{"compound": "a-In-Ga-O (cation ratio In:Ga = 2:1)", "system": "In atom (bonded to 6 O at 2.08 to 2.27 Å), quenched, defect-free, sample ID 2", "method": "HSE06 on r2SCAN geometries", "remark": "such values missed their lab check, which had only other elements; a learned potential made the glass", "quadrupole coupling C_Q of ¹¹⁵In [MHz]": -201}
{"compound": "[Y(H2O)8]³⁺ + NH2OH ⇌ [Y(NH2OH)(H2O)7]³⁺ + H2O in water", "system": "ligand, in any protonation state: hydroxylamine", "method": "ωB97M-V/SMD//B3LYP-D4 with 12 explicit outer waters plus a DLPNO-CCSD(T) correction found without them", "remark": "the same calculation in ωB97M-V/SMD missed its lab check; the method's mean absolute error on like measurements is 2.3 log units", "log10 of the binding constant at 25 °C": 3.4}
{"compound": "CHCC adsorbed at the (011) face of IrSi with Si termination (axis convention b < a < c)", "method": "rev-vdW-DF2", "shortest bond from adsorbate C to surface Si [Å]": 1.86, "shortest bond from adsorbate C to surface Ir [Å]": 2.19, "longest C-C bond length within the adsorbate [Å]": 1.42, "C-H bond length within the adsorbate [Å]": 1.10}
{"compound": "gas-phase dissociative electron attachment e⁻ + InMe(iPr) → In(iPr) + CH3⁻", "method": "PBE0-D3(BJ)//ωB97X-D3(BJ)", "remark": "not checked against measurements", "thermochemical threshold energy at 0 K [eV]": 1.25}
{"compound": "tetragonal (P42/nmc) ZrO2 with Ce on 6.25% of the cation sites", "system": "clamped to the polar phase's (001) plane at -3% biaxial strain, in its own lowest orientation, one quasi-random Zr30Ce2O64 cell", "method": "r2SCAN+rVV10", "remark": "this method missed its lab check", "mean static permittivity (at fixed strain)": 38.6, "static permittivity normal to the film (at fixed strain, with its fourfold axis along the film's normal)": 18.9, "lowest principal static permittivity (at fixed strain)": 18.9, "middle principal static permittivity (at fixed strain)": 43.3, "highest principal static permittivity (at fixed strain)": 53.6}
{"compound": "HCl/W(110), clean surface", "system": "undissociated, 0.88 molecules/nm²", "method": "r2SCAN+rVV10", "remark": "this method missed its lab check; at best metastable, as a reacted form is lower in r2SCAN+rVV10", "adsorption energy (negative if bound) [eV]": -0.43}
{"compound": "gaseous GeClI⁺", "system": "doublet, cation of: chloroiodogermylene", "method": "ωB97X-D3(BJ)", "Hirshfeld charge on the Ge atom [e]": 0.62, "Hirshfeld charge on the Cl atom [e]": 0.07, "Hirshfeld charge on the I atom [e]": 0.31, "Hirshfeld spin population on the Ge atom": 0.48, "Hirshfeld spin population on the Cl atom": 0.16, "Hirshfeld spin population on the I atom": 0.36}
{"compound": "bare Pnma-NiSi(010) (shortest cell edge along b)", "system": "Si atom (bonded to 3 C and N) of intact adsorbed SiMe3(NMe2), 0.89 nm⁻² coverage", "method": "r2SCAN ΔSCF on r2SCAN+rVV10 geometries", "remark": "not checked against measurements; the thin slab distorts; the surface is metastable, as it has a lower form", "initial-state part of the Si 2p3/2 shift (relative to Si bonded to N and 3 C in gaseous SiMe3(NMe2), after adding the adsorbate-free surface's work function) [eV]": 2.33}
{"compound": "cubic Sc2O3", "system": "interstitial H adjacent to N replacing O (H(i)–N(O)), charge 0, C1 symmetry, atom: the defect's H, with 1 N and 3 Sc as neighbours", "method": "DFT (r2SCAN)", "on-site force constant (stiffest axis, with all other atoms held) [eV/Å²]": 38.2, "on-site force constant (middle axis, with all other atoms held) [eV/Å²]": 3.11, "on-site force constant (softest axis, with all other atoms held) [eV/Å²]": 1.63, "harmonic zero-point energy with H less that with D [meV]": 85}
{"compound": "Ru interstitial in a-ZrO2", "system": "charge state +3, averaged over the lowest-energy site in each cell", "method": "DFT (r2SCAN)", "remark": "a learned potential made the glass", "Bader charge of Ru [e]": 1.50, "net spin moment [μB]": 1}
{"compound": "2H-WSe2", "space_group": "P63/mmc", "system": "C on Se's site", "method": "DD-RSH-CAM", "transition level above valence band (0/-1) [eV]": 0.84, "transition level below conduction band (0/-1) [eV]": 0.67}
{"compound": "amorphous InGaZnO4 of low density (4.75 g/cm³)", "system": "Ga atom (bonded to 4 O; 3.96 Å from the defect) at interstitial H (charge -1; as a hydroxyl; nearest metals Ga at 2.3 Å, Zn at 2.4 Å, In at 2.6 Å, Zn at 2.9 Å and In at 3.0 Å)", "method": "DFT (r2SCAN)", "remark": "such values missed their lab check; a learned potential made the glass; metals trap two of the electrons, and in HSE06 such forms are almost never as stable as charge +1", "quadrupole coupling C_Q of ⁷¹Ga [MHz]": 11.0, "field-gradient asymmetry η": 0.86}
{"compound": "gas-phase reaction between RuO4 and H2 yielding the addition product RuO2(OH)2", "method": "transition-state theory with Eckart tunneling on CCSD(T)//ωB97X-D3(BJ)", "remark": "not checked against measurements; may be far slower at low pressure; its basis overbinds saddles with such heavy atoms, so the barrier is probably too low", "log10 of the rate constant in cm³ molecule⁻¹ s⁻¹ (100 °C, high-pressure limit)": -20.3, "log10 of the rate constant in cm³ molecule⁻¹ s⁻¹ (200 °C, high-pressure limit)": -18.5, "log10 of the rate constant in cm³ molecule⁻¹ s⁻¹ (300 °C, high-pressure limit)": -17.3, "log10 of the rate constant in cm³ molecule⁻¹ s⁻¹ (400 °C, high-pressure limit)": -16.4}
{"compound": "a-Si3N4 slab terminated by NH2 (4.3 nm⁻²) and NH (4.3 nm⁻²)", "system": "(cyclopentadienyl)tris(dimethylamido)hafnium adsorbed on a full inhibitor layer of butanal (bound by butanal → C4H8O*; 0.9 per nm²), simulation cell cross-section 1.16 nm²", "method": "transition-state theory on ωB97M-V//r2SCAN+rVV10", "remark": "not checked against measurements; one patch of a glass that a learned potential made; the slab has a lower form; with estimated vibrations", "Arrhenius activation energy of molecular desorption (250 °C) [eV]": 1.26, "log10 of the rate constant of molecular desorption in s⁻¹ (150 °C)": 4.1, "log10 of the rate constant of molecular desorption in s⁻¹ (250 °C)": 7.0, "log10 of the rate constant of molecular desorption in s⁻¹ (350 °C)": 8.9}
{"compound": "ferroelectric orthorhombic phase of HfO2 with 25% Zr on cation sites, the dopants filling neighbouring cation layers perpendicular to [100] one after another", "system": "zero stress, Hf24Zr8O64 supercell, single domain, axis 1 ∥ long axis, axis 3 ∥ P (fluorite reference)", "method": "hybrid DFT (HSE06)", "remark": "not checked against measurements", "elastic constant C44 [GPa]": 98, "elastic constant C55 [GPa]": 91, "elastic constant C66 [GPa]": 133}
{"compound": "quartz (SiO2)", "space_group": "P3_221, #154", "system": "Pt replacing Si (Pt(Si)), charge +1, spin 1/2, about C2 symmetry, nucleus: O with 2 Si at 1.60 to 1.61 Å, 4.27 Å from the atom with the most spin, mean of 2 alike", "method": "hybrid DFT (HSE06)", "remark": "the ground state is unsure", "isotropic ¹⁷O hyperfine coupling a [MHz]": -4.30, "axial ¹⁷O hyperfine coupling b (A∥ = a + 2b) [MHz]": -2.96, "quadrupole coupling eQVzz/h of ¹⁷O [MHz]": -5.10, "field-gradient asymmetry η": 0.13, "net spin on the atom (in its Voronoi cell) [electrons]": 0.015, "net s spin on the atom (in its PAW sphere) [electrons]": 0.001}